compound & theory & remark & result \\
\hline
breakdown of HCOOH already adsorbed on molybdenum (111) into HCO* and OH* & RPBE//rev-vdW-DF2 & - & forward activation barrier from the adsorbed reactant 0.08 eV; transition-state level on the energy profile, with the gas-phase reactant as zero -0.82 eV \\
elementary step *BO → *B + *O on Ru(10$\bar{1}$5) & rev-vdW-DF2 & this method missed its lab check; the barrier may be too low, as DFT didn't follow the whole path & forward activation barrier from the adsorbed reactant 1.62 eV \\